Ag2CuAsTe4 [I-42m] was studied in r2SCAN+rVV10, where its shear modulus μ equals 11 GPa and its Young's modulus of elasticity equals 30 GPa.

BiInTe [P3m1, #156] was studied in r2SCAN+rVV10, where its B0 equals 25 GPa.

Within DFT (r2SCAN), MgMnTe₂ [P4̄m2, #115] is found to have an average volume per atom of 32.7 Å^3/atom.

La₃Pt₄In₇ [C2/m, #12] was studied in DFT (r2SCAN), where its average volume per atom equals 23.2 Å^3/atom.

In experiments on CdI2 (P-3m1), the formation enthalpy is -203 kJ/mol (CdI2 type). Within r2SCAN+rVV10, 2H-CdI₂ is found to have a formation energy per atom of -0.71 eV/atom.

Within hybrid DFT (HSE06), W₂SeS₃ [P3m1, #156] is found to have a calculated bandgap of 1.42 eV.

MoAlB MAB phase was studied in DFT (r2SCAN), where its r2SCAN resistivity of a square wire of width 8 nm at 300 K, including any spin-orbit correction equals 23.7 μΩ-cm, its electron transport relaxation time τtr at 300 K (Drude model, r2SCAN, incl. any SOC correction) equals 23.1 fs, its r2SCAN Ziman electron-phonon resistivity at 77 K, SOC-corrected where applicable equals 1.81 μΩ-cm, its ħω_p (r2SCAN, incl. any SOC correction) equals 3.14 eV, its temperature coefficient of the phonon-limited resistivity at 300 K (r2SCAN, with any spin-orbit correction) equals 0.439 % per K and its ρ_max/ρ_min over directions (r2SCAN, SOC-corrected where applicable) equals 6.47.

Within r2SCAN+rVV10, MgHfN₂ [I4₁/amd, #141] is found to have a mass density of 8.65 g/cc, an E_compound − E_competing phases of -158 meV per atom and an E_coh of 6.27 eV/atom.

The (221) surface of AuCu3-type YIn₃ [Pm3̄m, #221] was studied in DFT (r2SCAN), where its workfunction equals 3.88 eV.

In the lab, Zr0.5Nb0.5C (alloy, Fm-3m) shows a resistivity of 68 μΩ cm (before irradiation). Within phonons alone in r2SCAN, at 300 K, ZrNbC₂ [R3̄m, #166] is found to have an electron λ_mfp(300 K) of 5.0 nm and a ρph(300 K) of 22.75 μΩ-cm.

SrGe(PO4)2 [C2/m] was studied in G0W0 from r2SCAN (with r2SCAN's spin-orbit coupling added), where its calculated Eg^dir (G0W0+SOC) equals 8.18 eV and its calculated offset of the smallest direct gap above the band gap in G0W0 with SOC equals 0.20 eV.

Within DFT (r2SCAN), perovskite CaHfS₃ is found to have a shear modulus μ of 45 GPa and a Young's modulus of elasticity of 113 GPa.